Computed values

DFT-r2SCAN run on TiSi₂ in Cmcm, orthorhombic, freestanding 1.23-nm-diameter nanowire oriented along the [001] direction, 30 atoms per unit cell, composition Ti₁₀Si₂₀ finished: fraction of bulk bonds broken in the ideal cut (bond cutoff 3.1 Å) = 18 %, fraction of atoms with CN < CN_bulk in the ideal bulk-truncated structure = 67 %